Q: What does DD-r2SCAN give for O on C's site next to Ti on Si's site in 4H-SiC (space group P63mc) (in its lowest form at each charge) (remark: not checked against measurements)?
A: The trap level Et − Ev (+/2+) is 1.69 eV, the dε(+2/+1)/dP, referenced to the VBM is 8 meV/GPa and the pressure coefficient of EC − ε(+2/+1) is -5 meV/GPa.

Task: estimate the DFT (r2SCAN) result for Al on C's site at the 30° Shockley partial in C (space group Fd-3m) (Burgers vector 1/6⟨112⟩, line along ⟨110⟩, glide plane (111), core structure: glide set, with its core atoms paired along the line, one defect per 10.1 Å of line).
Answer: shortest interatomic distance to Al at the core in charge state -1 1.77 Å, Loewdin partial charge of the aluminum atom at the dislocation core, for overall defect charge -1 1.02 e, distance from the dislocation core center to the most stable site, q = -1 1.8 Å and percentage excess in Voronoi volume, in the pristine core, at its preferred site in charge state -1 8.4 %